DFT results

crystal  theory  remark  adsorption energy (negative if bound) [eV]  formation energy (against CH4(g), H2O(g) and H2(g)) [eV]
HCHO_ads on rhodium (111)  r²SCAN+rVV10//rev-vdW-DF2  the same calculation in rev-vdW-DF2 missed its lab check; the slab's lower magnetic state isn't used  -1.40  1.21